DFT results

one Cl atom on free-standing graphene with a divacancy whose 4 rim atoms each carry one H
functional: transition-state theory on rev-vdW-DF2 on r2SCAN+rVV10 geometries
remark: not checked against measurements; the atom probably desorbs more easily than it passes; rough, by a factor of ten or more; no tunnelling
log10 k (k in s⁻¹) for crossing the sheet's penetration barrier at 25 °C, starting from the landing site: -49.2
log10 k (k in s⁻¹) for crossing the sheet's penetration barrier at 400 °C, starting from the landing site: -15.1

one N atom on suspended graphene with a hexavacancy whose 6 rim carbons are each passivated by one H
functional: transition-state theory on rev-vdW-DF2 on r2SCAN+rVV10 geometries
remark: not checked against measurements; bonds of the sheet break open; rough, by a factor of ten or more; no tunnelling
log10 k (k in s⁻¹) for crossing the sheet's penetration barrier at 25 °C, starting from the landing site: 1.6
log10 k (k in s⁻¹) for crossing the sheet's penetration barrier at 400 °C, starting from the landing site: 7.9